| Crystal | System | Theory | Remark | Mean bond length of Cd [Å] | Effective coordination number of Cd | Mean bond length of Sn [Å] | Effective coordination number of Sn |
|---|---|---|---|---|---|---|---|
| hexagonal 4H-CdSnO3 | stress-free, space group P31c | r²SCAN+rVV10 | not checked against measurements; the 4H hexagonal cell's phonons weren't tested | 2.258 | 4.7 | 2.072 | 5.9 |